Simulation summary

At the r²SCAN+rVV10 level, a Si atom (bonded to 2 H and 2 N) of intact adsorbed SiH2(NMe2)2 on amorphous HfO2 with a surface OH density of 6.7 nm⁻² (coverage 0.84 × 10¹⁴ cm⁻²) (remark: one small patch, and a learned potential made the glass) shows a shortest Si–H bond length of 1.48 Å, a maximum Si–H bond length of 1.49 Å, a shortest Si–N bond length of 1.69 Å, a maximum Si–N bond length of 1.80 Å and a vertical offset Δz from the highest non-H atom of the pre-adsorption surface of 0.4 Å.